Computed values

| crystal | symmetry | system | functional | d_min(Cl-Mo) [Å] | distance of the chlorine atom from its nominal lattice position [Å] |
|---|---|---|---|---|---|
| molybdenum | Im3̄m | substitutional Si-Cl pair (both on Mo sites), 108-site supercell, pair separation 3.25 Å, lattice-site separation 3.15 Å, 2 common host neighbors | r2SCAN meta-GGA | 2.49 | 0.47 |